At the HSE06 on r2SCAN geometries level, a Ga atom (bonded to 5 O; 3.54 Å from the defect) at interstitial H (charge +1; as a hydroxyl; nearest metals Ga at 2.2 Å, Ga at 2.3 Å, Ga at 2.6 Å, Ga at 2.9 Å and Ga at 2.9 Å) in glassy Ga$_{2}$O$_{3}$ (remark: such values missed their lab check; a learned potential made the glass; includes a lasting rearrangement of the glass) shows a ⁷¹Ga QCC (C_Q) of 10.8 MHz. At the rev-vdW-DF2//r2SCAN+rVV10 level, O$_{3}$ adsorbate on non-crystalline SiO$_{2}$ with an areal density of 4.1 Si-CH$_{3}$ groups per nm² (coverage 0.69 per nm², intact) (remark: not checked against measurements; one small patch, and a learned potential made the glass; at best metastable, as a reacted form is lower in r2SCAN+rVV10) shows an adsorption energy (negative if bound) of -0.28 eV. At the harmonic transition-state theory on RPBE//rev-vdW-DF2 level, the reaction C2H2* → 2 CH* on Ni/Si-terminated NiSi(010) (axes b < a < c) (remark: the barrier may be too low, as DFT didn't follow the whole path) shows a log10(k$_{f}$/s⁻¹) at 200 °C of 0.9, a log10(k$_{f}$/s⁻¹) at 300 °C of 3.0, a log10(k$_{f}$/s⁻¹) at 400 °C of 4.5, a log₁₀(k_−1/s⁻¹), reverse step, per site with θ = 1 for each reacting adsorbate, T = 300 °C of 2.8 and a log10 of the reactive sticking coefficient at 300 °C of 0.0. According to LAK on r2SCAN geometries, an O atom (bonded to 3 In and 1 Zn; 3.27 Å from the defect) at an O vacancy holding two H (charge +2; as one H on metal and a hydroxyl; the missing O was bonded to 1 In, 1 Ga and 1 Zn; nearest metals Zn at 1.9 Å, In at 2.1 Å, Ga at 2.7 Å, Zn at 3.4 Å and Zn at 3.4 Å) in a-InGaZnO$_{4}$ (low density, 5.53 g/cc) (remark: such values missed their lab check; a learned potential made the glass) has a C_Q (e²qQ/h) of ¹⁷O of 1.36 MHz. At the r2SCAN level, the vacancy–vacancy complex (VO–VSr) in antiferrodistortive strontium titanium oxide (charge 0, on the O site with 2 Ti at 1.96 Å and 4 Sr at 2.67 to 2.85 Å, atom: O with 2 Ti at 1.91 to 1.96 Å and 3 Sr at 2.74 to 2.81 Å, 2.8 Å from the defect) shows a ground-state q$_{Bader}$(O) of -1.27 e and a Bader charge difference Δq of O (defective minus pristine crystal) of 0.04 e. According to optB88-vdW//rev-vdW-DF2, ring ligand loss from adsorbed Ni(cyclo[CCHCHCHCH]) to give Ni* and cyclo[CCHCHCHCH]* on the Si termination of NiSi$_{2}$(111) (remark: the same calculation in rev-vdW-DF2 missed its lab check; no saddle was found on the path) has a maximum energy along the proposed reaction path, relative to the adsorbed reactant of 0.66 eV. According to HSE06-D3(BJ)//r2SCAN+rVV10, the etch step SF6(g) → 3 F (each on 1 Hf) + SF3 (near the surface, with no covalent bond to it), where the SF3 is held as a cation (SF6 breaking its S-F bond) on pristine monoclinic HfO$_{2}$($\bar{1}$11) (1.31 nm² cell) (remark: not checked against measurements) has an E$_{ads}$ of the reactant prior to reaction (more negative = stronger binding) of -0.39 eV. At the r2SCAN level, a Ca interstitial defect (Ca$_{i}$) in Si (elemental silicon) (in its lowest form at each charge) (remark: the spin is unsure) shows a lowest principal value of the force dipole tensor at defect charge q = 0 (positive when it dilates the crystal) of 11.1 eV, an intermediate eigenvalue of the elastic dipole tensor in charge state 0 (positive for lattice expansion) of 11.1 eV and a highest principal component of the elastic dipole tensor, P$_{max}$ (charge state 0, positive for expansion of the host) of 12.3 eV. According to DD-RSH-CAM + a hydrogenic model with r2SCAN's band mass, interstitial Li in zinc-blende GaAs (F-43m) (remark: a lower state may be missing; spin-orbit coupling matters here, and is left out; this method missed its lab check) has a (0/+1) CTL above the VBM of 1.57 eV and a (0/+1) CTL below the CBM of 0.00 eV. At the RPBE-D3//r2SCAN+rVV10 level, H$_{2}$S adsorbed on AlN(10$\bar{1}$0) carrying a single NH$_{2}$ on every top-layer Al and a single H on every top-layer N (coverage 1.08 per nm², intact) (remark: not checked against measurements; at best metastable, as a reacted form is lower in r2SCAN+rVV10) shows an adsorption energy (negative if bound) of -0.37 eV. At the DD-RSH-CAM level, a C atom occupying an As lattice site (CAs) in monoclinic arsenic(III) telluride (on the 4i site with 3 Te neighbours at a mean 2.67 Å) (remark: a lower state may be missing; this method missed its lab check) shows a highest stable defect charge state of 1 e and a minimum stable charge state of 0.00 e. At the r2SCAN+rVV10 level, the reaction Be (adatom) + Ga (top layer) → Be (top layer) + Ga (adatom) (incorporation of an adatom) on clean GaN(10$\bar{1}$0) surface (1.32 nm² cell) shows a Bader charge of the Be atom (as an adatom) of 1.33 e and a Bader charge of the Be atom (in the top layer) of 1.73 e.